First-principles data

When the N-Cu pair (N_O–Cu_i) in alpha-Al2O3 (R-3c) (charge -1, spin 1/2, about C1 symmetry, nucleus: Cu with 1 N at 1.93 Å, 3 O at 2.01 to 2.29 Å and 2 Al at 2.12 to 2.25 Å, part of the defect, 2.12 Å from the atom with the most spin) is calculated with DD-PBE0 on HSE06 geometries (remark: transition-metal guests' couplings missed their lab check; this charge is never the stable one), the ⁶³Cu isotropic hyperfine constant is 2581 MHz and the ⁶³Cu anisotropic hyperfine constant b (A∥ = a + 2b) is 77.2 MHz.